C1 N3 Ti6 V2 (Cm, monoclinic), Sn dopant on a Ti site (site 1 of 6), site fraction 1/18 by HISS => DOS near E_F (about ±0.4 eV) 0.385 states/eV per atom